Computed values

AM05 gives ScAl5As5Se in P1 a density of states within about 0.4 eV of the Fermi energy of 0.207 states/eV per atom. PBEsol gives neutral V<sub>Hf</sub> (site 2 of 2) in rhombohedral Hf<sub>2</sub>ZrN<sub>2</sub> in R3m (35-atom supercell) (remark: doubtful: the average over energy may be far from the value at the Fermi level itself, and can even change the other way) a density of states within about 0.4 eV of the Fermi energy of 0.557 states/eV per atom. HSEsol gives a slab cut parallel to the (101) plane of Hf<sub>3</sub>Zn<sub>2</sub>In (t<sub>film</sub> ≈ 12 Å, surface ∥ parent {301}_tet) a calculated E<sub>gap</sub> of 0.0 eV. r2SCAN gives Fe8Al in I4/mmm a density of states within about 0.4 eV of the Fermi energy of 0.697 states/eV per atom, a spin polarisation near the Fermi level of -49.06 % and a maximum local spin moment of 2.730 μ_B. PBEsol gives a slab cut parallel to the (010) plane of RhCu<sub>5</sub> (about 7 Å thick, with platinum in place of the outermost copper) an average nearest-neighbor distance of 2.514 Å, a z<sub>max</sub> − z<sub>min</sub> of the atomic positions of 6.255 Å and a distance from a substituent to the closest unsubstituted atom of the slab of 2.541 Å. MACE-MPA-0 (machine-learned potential) predicts that tetragonal Pb<sub>2</sub>Ca<sub>2</sub>SbBiS in I4mm has a max. Γ phonon freq. (computed cell) of 355.2 cm⁻¹. rVV10 predicts that neutral interstitial vanadium in monoclinic VNi<sub>2</sub>Te<sub>3</sub> in P2<sub>1</sub>/m (24-atom supercell) has a maximum host-atom displacement of 0.123 Å. PBEsol predicts that tetragonal ScCrO<sub>4</sub> in I4<sub>1</sub>/amd has a magnetic moment per atom of 0.2 Bohr magnetons per atom. rVV10 predicts that a sheet of VSn3SSe7 in Cm (1 layer) has a heat of formation of -0.3 eV atom⁻¹. PET-OMat-S (machine-learned potential) gives orthorhombic ZrTiTaGe<sub>2</sub> in Cmmm a bulk modulus K of 145 GPa. HSE06 predicts that cubic TaPtCuZn (110) in F-43m (film 13.0 angstroms in thickness) has a density of states within about 0.2 eV of the Fermi energy of 0.415 states/eV per atom. r2SCAN predicts that monoclinic Hf<sub>2</sub>Zr<sub>3</sub>BN<sub>4</sub> in C2/m has a density of states within about 0.4 eV of the Fermi energy of 0.253 states/eV per atom and a mixing enthalpy with respect to I4/m Hf<sub>5</sub>BN<sub>4</sub> and I4/m Zr<sub>5</sub>BN<sub>4</sub> of -0.191 meV atom⁻¹.